Simulation summary

gaseous CoCp(CO)2, name: dicarbonyl(cyclopentadienyl)cobalt / G0W0@ωB97X-D3(BJ)//ωB97X-D3(BJ) (remark: not checked against measurements) / binding energy of occupied level 19, counted from the highest, with levels of like energy grouped 27.5 eV / binding energy of occupied level 20, counted from the highest, with levels of like energy grouped 34.4 eV
gaseous TaCl4(OEt), name: tetrachloro(ethoxo)tantalum / G0W0@ωB97X-D3(BJ)//ωB97X-D3(BJ) (remark: not checked against measurements) / binding energy of occupied level 19, counted from the highest, with levels of like energy grouped 24.4 eV / binding energy of occupied level 20, counted from the highest, with levels of like energy grouped 24.7 eV / binding energy of occupied level 21, counted from the highest, with levels of like energy grouped 24.9 eV / binding energy of occupied level 22, counted from the highest, with levels of like energy grouped 25.2 eV / binding energy of occupied level 23, counted from the highest, with levels of like energy grouped 31.7 eV
gaseous CoCp(CO)(CNMe), name: carbonyl(cyclopentadienyl)(methyl isocyanide)cobalt / G0W0@ωB97X-D3(BJ)//ωB97X-D3(BJ) (remark: not checked against measurements) / binding energy of occupied level 19, counted from the highest, with levels of like energy grouped 18.0 eV / binding energy of occupied level 20, counted from the highest, with levels of like energy grouped 18.6 eV / binding energy of occupied level 21, counted from the highest, with levels of like energy grouped 22.3 eV / binding energy of occupied level 22, counted from the highest, with levels of like energy grouped 24.9 eV / binding energy of occupied level 23, counted from the highest, with levels of like energy grouped 26.8 eV / binding energy of occupied level 24, counted from the highest, with levels of like energy grouped 29.7 eV
gaseous Ru(allyl)(cod), name: (allyl)(1,5-cyclooctadiene)ruthenium / G0W0@ωB97X-D3(BJ)//ωB97X-D3(BJ) (remark: not checked against measurements) / binding energy of occupied level 19, counted from the highest, with levels of like energy grouped 15.2 eV / binding energy of occupied level 20, counted from the highest, with levels of like energy grouped 15.8 eV / binding energy of occupied level 21, counted from the highest, with levels of like energy grouped 16.4 eV / binding energy of occupied level 22, counted from the highest, with levels of like energy grouped 17.1 eV / binding energy of occupied level 23, counted from the highest, with levels of like energy grouped 18.0 eV / binding energy of occupied level 24, counted from the highest, with levels of like energy grouped 19.3 eV
gaseous GeH(NMe2)2, name: bis(dimethylamido)hydridogermanium / G0W0@ωB97X-D3(BJ)//ωB97X-D3(BJ) (remark: not checked against measurements) / binding energy of occupied level 19, counted from the highest, with levels of like energy grouped 22.8 eV / binding energy of occupied level 20, counted from the highest, with levels of like energy grouped 27.4 eV
gaseous InMePh, name: methyl(phenyl)indium / G0W0@ωB97X-D3(BJ)//ωB97X-D3(BJ) (remark: not checked against measurements) / binding energy of occupied level 19, counted from the highest, with levels of like energy grouped 23.1 eV / binding energy of occupied level 20, counted from the highest, with levels of like energy grouped 23.4 eV / binding energy of occupied level 21, counted from the highest, with levels of like energy grouped 23.8 eV / binding energy of occupied level 22, counted from the highest, with levels of like energy grouped 23.9 eV / binding energy of occupied level 23, counted from the highest, with levels of like energy grouped 26.0 eV
gaseous P(NMe2)2, name: bis(dimethylamido)phosphorus / G0W0@ωB97X-D3(BJ)//ωB97X-D3(BJ) (remark: not checked against measurements) / binding energy of occupied level 19, counted from the highest, with levels of like energy grouped 23.0 eV / binding energy of occupied level 20, counted from the highest, with levels of like energy grouped 27.7 eV / binding energy of occupied level 21, counted from the highest, with levels of like energy grouped 28.4 eV
gaseous Mo(CO)3(PF3), name: tricarbonyl(trifluorophosphine)molybdenum / G0W0@ωB97X-D3(BJ)//ωB97X-D3(BJ) (remark: not checked against measurements) / binding energy of occupied level 19, counted from the highest, with levels of like energy grouped 34.9 eV / binding energy of occupied level 20, counted from the highest, with levels of like energy grouped 38.1 eV / binding energy of occupied level 21, counted from the highest, with levels of like energy grouped 39.7 eV